DFT results

At the the study of a defect (r2SCAN, against HSE06's band edges) level, interstitial Co in beta-ZnP2 (space group P21/c) shows a defect's formation energy in mid-gap, under the growth that favours it of 2.50 eV and an interstitial's formation energy in mid-gap, from its element of 1.65 eV.
At the the study of a defect (r2SCAN, against HSE06's band edges) level, Li on Cd's site in CdGaON (space group Pca21) shows a defect's formation energy in mid-gap, under the growth that favours it of 2.48 eV.
According to the study of a defect (r2SCAN+rVV10, against HSE06's band edges), an Ag dopant on a Zn site in ordered Cd0.75Zn0.25Te (space group I-42m, No. 121) has a defect's formation energy in mid-gap, under the growth that favours it of 0.26 eV and a defect's formation energy in mid-gap on its cheapest site, under the growth that favours it of 0.26 eV.
According to the study of a defect (r2SCAN, against HSE06's band edges, with one trapped carrier's self-interaction removed), an interstitial Be atom in ordered inverse spinel Zn2TiO4 has a defect's formation energy in mid-gap, under the growth that favours it of 0.06 eV and an interstitial's formation energy in mid-gap, from its element of -2.62 eV.
At the the study of a defect (r2SCAN+rVV10, against HSE06's band edges) level, an interstitial H atom in SnBr2 (space group Pnma, No. 62) shows a defect's formation energy in mid-gap, under the growth that favours it of 1.76 eV.
According to the study of a defect (r2SCAN+rVV10, against HSE06's band edges), an interstitial H atom in AgIn2AsS2 (space group I-4m2, No. 119) has a defect's formation energy in mid-gap, under the growth that favours it of 0.92 eV.
According to the study of a defect (r2SCAN, against HSE06's band edges), interstitial F in Cu2CdSnSe2S2 (space group C2) has a defect's formation energy in mid-gap, under the growth that favours it of 1.20 eV and an interstitial's formation energy in mid-gap, from its element of -2.14 eV.
At the the study of a defect (r2SCAN, against HSE06's band edges) level, a vacancy on the Sc sublattice in Sc3RhO6 (space group R-3, No. 148) shows a defect's formation energy in mid-gap, under the growth that favours it of 1.68 eV and a defect's formation energy in mid-gap on its cheapest site, under the growth that favours it of 1.68 eV.
At the the study of a defect (r2SCAN+rVV10, against HSE06's band edges) level, an interstitial Cl atom in InAsSe3 (space group Cmc2_1, No. 36) shows a defect's formation energy in mid-gap, under the growth that favours it of 1.96 eV and an interstitial's formation energy in mid-gap, from its element of 0.51 eV.
According to the study of a defect (r2SCAN, against HSE06's band edges), an interstitial N atom in monoclinic Dy2O3 has a defect's formation energy in mid-gap, under the growth that favours it of 4.69 eV and an interstitial's formation energy in mid-gap, from its element of 3.66 eV.
At the the study of a defect (r2SCAN, against HSE06's band edges) level, a P dopant on a S site in CaGa2S4 (space group P2_1/c, No. 14) shows a defect's formation energy in mid-gap, under the growth that favours it of 1.53 eV.
At the the study of a defect (r2SCAN+rVV10, against HSE06's band edges) level, an interstitial Cu atom in Ag2CdSnSe2S2 (space group C2, No. 5) shows a defect's formation energy in mid-gap, under the growth that favours it of 0.94 eV and an interstitial's formation energy in mid-gap, from its element of 0.52 eV.